CrTiTe4 (C2/m) / r2SCAN+SOC / orbital moments (spins along b, Cr): 0.031 μB / orbital moments (spins along b, Ti): 0.011 μB / orbital moments (spins along [−0.63 0 1], Cr): 0.035 μB / orbital moments (spins along [−0.63 0 1], Ti): 0.010 μB
trigonal Br6 Ca1 Rb1 V1 (P312, No. 149) / r2SCAN+SOC / magnetic anisotropy constant: -0.18 MJ/m³ / magnetic anisotropy energy: -0.37 meV per magnetic atom
orthorhombic Co1 Cr1 Se3 (Cmc2_1, No. 36) / r2SCAN+SOC / orbital moments (spins along c, Cr): -0.003 μB / orbital moments (spins along a, Cr): -0.010 μB
Li2PaSnSe4 (P2/m) / r2SCAN / mean Bader charge (Li): 0.91 e / mean Bader charge (Pa): 2.08 e / mean Bader charge (Sn): 0.96 e / mean Bader charge (Se): -1.22 e